Calculated properties

According to r2SCAN+SOC, AuPdCuSn (space group I-4m2) has an average volume per atom of 16.2 Å³ per atom.
At the DFT-HSE06 level, PbZnS2 (space group Pmn21) shows a theoretical minimum direct band gap of 2.813 eV.
According to DFT-HSE06, FeO2 (space group P42nm) (+1.6% uniaxial strain along [100], other dimensions held) has a magnetization M of 0.00 μB/atom.
According to DFT-r2SCAN, B11 TiAg (space group P4/nmm) (+0.8% uniaxial strain along [110]) has an average DOS within approximately ±0.2 eV of the Fermi level of 0.395 states/eV per atom, an average Fermi velocity of 4.490 10⁵ m/s, an energy relative to the unstrained structure of 0.205 meV/atom and a uniaxial normal stress (compression negative) of 0.550 GPa.
At the DFT-PBEsol level, SrCaSb (space group I4/mmm) (at 4 GPa) shows an average volume per atom of 30.3 Å³ per atom.
At the r2SCAN+rVV10 level, Mo3S5Te (space group P31m) (on the lattice of Hf3S5Te) (remark: doubtful: a control may not isolate what it is meant to, or may not be quite as described) shows a lowest zone-centre optic mode frequency (negative when imaginary) of -229.4 cm^-1.
At the HSEsol level, Li2Be2PAs (space group P4mm) shows a theoretical minimum direct band gap of 2.074 eV and a mh* (harmonic average over directions) of 0.312 m₀.
At the SevenNet-0 (machine-learned potential) level, Fe6ZnGe (space group P4/mmm) (-1.6% biaxial strain in the (001) plane) shows an average volume per atom of 12.1 Å³ per atom.
According to optB86b-vdW, ordered Ge0.75Sn0.25 (space group R3m) has a theoretical energy gap of 0.00 eV.
According to DFT-r2SCAN, CsRbKIrBr6 (space group F-43m) has an effective mass of electrons of 0.65 m₀.
According to DFT (LDA), Y2AgO2 (space group I4/mmm) has an average volume per atom of 17.1 Å³ per atom.
According to PBE0-1/3, Ba2ScSbO6 (space group Fm-3m) has an average volume per atom of 13.7 Å³ per atom.